Simulation summary

- NbW₃Se₇Te [P3m1], +1.5% [1-100] uniaxial strain: r²SCAN computed band gap Eg 0.00 eV
- GeBr3 [R-3]: r2SCANh computed band gap Eg 3.81 eV
- TiNiAl6 [C2/m], C2/m order with 50% unlike pairs: r²SCAN computed band gap Eg 0.00 eV
- Mg2Hg3Zn2Te7 [R3m], -2.25% biaxial strain in the (10-10) plane: revPBE0 computed band gap Eg 1.65 eV
- Bi2WO6 [Aea2], -1.5% biaxial strain in the (001) plane: HSE computed band gap Eg 3.42 eV
- Cd₂SSe [Pmmn]: r2SCAN+rVV10 computed band gap Eg 0.22 eV
- C₈H₆F₃NO [P-1], pressurized to 4.5 GPa: rVV10 computed band gap Eg 2.95 eV
- C10H10I4N2Pt [C2/m]: GW (G₀W₀@HSE06) computed band gap Eg 2.45 eV